Computed values

MgO (magnesia), interstitial As atom, N$_{defect}$ = 1e20 cm^-3, charge state +3, free-carrier scattering omitted by r²SCAN + T-matrix and Boltzmann transport (remark: this method missed its lab check on dopants that give free carriers; the defect's scattering is probably a little low) => mode-averaged phonon-defect scattering rate at 2 THz with only the interatomic force constants (IFCs) perturbed 28 ns⁻¹, mode-averaged phonon-defect scattering rate at 3 THz with only the interatomic force constants (IFCs) perturbed 170 ns⁻¹, mode-averaged phonon-defect scattering rate at 4 THz with only the interatomic force constants (IFCs) perturbed 310 ns⁻¹, mode-averaged phonon-defect scattering rate at 6 THz with only the interatomic force constants (IFCs) perturbed 380 ns⁻¹, mode-averaged phonon-defect scattering rate at 8 THz with only the interatomic force constants (IFCs) perturbed 300 ns⁻¹, mode-averaged phonon-defect scattering rate at 12 THz with only the interatomic force constants (IFCs) perturbed 360 ns⁻¹
beta-silicon carbide, K replacing Si, charge state +1, 2 unpaired electrons, free-carrier scattering neglected, defect concentration 1 × 10²⁰ cm⁻³ by HSE06 (partly with r²SCAN force constants) + T-matrix and Boltzmann transport (remark: the same calculation in r2SCAN missed its lab check on dopants that give free carriers; the defect's scattering is probably a little low; leaves out scattering by the defect's spin or reorientation) => mode-averaged phonon-defect scattering rate at 2 THz with only the interatomic force constants (IFCs) perturbed 0.86 ns⁻¹, mode-averaged phonon-defect scattering rate at 3 THz with only the interatomic force constants (IFCs) perturbed 6.0 ns⁻¹, mode-averaged phonon-defect scattering rate at 4 THz with only the interatomic force constants (IFCs) perturbed 42 ns⁻¹, mode-averaged phonon-defect scattering rate at 6 THz with only the interatomic force constants (IFCs) perturbed 230 ns⁻¹, mode-averaged phonon-defect scattering rate at 8 THz with only the interatomic force constants (IFCs) perturbed 130 ns⁻¹, mode-averaged phonon-defect scattering rate at 12 THz with only the interatomic force constants (IFCs) perturbed 98 ns⁻¹
zinc-blende GeSi (space group F-43m), Mn on Si's site, ordered model, neutral, 3 unpaired electrons, 1e20 defects/cm³ by r²SCAN + T-matrix and Boltzmann transport (remark: this method missed its lab check; leaves out scattering by the defect's spin or reorientation; rough, as its electronic state depends on the k-points; the real, disordered material conducts heat much less well; sensitive to a small gap between the defect's levels) => mode-averaged phonon-defect scattering rate at 0.5 THz with only the interatomic force constants (IFCs) perturbed 0.19 ns⁻¹, mode-averaged phonon-defect scattering rate at 1 THz with only the interatomic force constants (IFCs) perturbed 4.6 ns⁻¹, mode-averaged phonon-defect scattering rate at 1.5 THz with only the interatomic force constants (IFCs) perturbed 71 ns⁻¹, mode-averaged phonon-defect scattering rate at 2 THz with only the interatomic force constants (IFCs) perturbed 230 ns⁻¹, mode-averaged phonon-defect scattering rate at 3 THz with only the interatomic force constants (IFCs) perturbed 110 ns⁻¹, mode-averaged phonon-defect scattering rate at 4 THz with only the interatomic force constants (IFCs) perturbed 87 ns⁻¹
Si (silicon), substitutional Co atom, N$_{defect}$ = 1e20 cm^-3, charge state +1, free-carrier scattering omitted by r²SCAN + T-matrix and Boltzmann transport (remark: this method missed its lab check on dopants that give free carriers) => mode-averaged phonon-defect scattering rate at 1 THz with only the interatomic force constants (IFCs) perturbed 0.088 ns⁻¹, mode-averaged phonon-defect scattering rate at 1.5 THz with only the interatomic force constants (IFCs) perturbed 0.44 ns⁻¹, mode-averaged phonon-defect scattering rate at 2 THz with only the interatomic force constants (IFCs) perturbed 1.4 ns⁻¹, mode-averaged phonon-defect scattering rate at 3 THz with only the interatomic force constants (IFCs) perturbed 7.7 ns⁻¹, mode-averaged phonon-defect scattering rate at 4 THz with only the interatomic force constants (IFCs) perturbed 72 ns⁻¹, mode-averaged phonon-defect scattering rate at 6 THz with only the interatomic force constants (IFCs) perturbed 89 ns⁻¹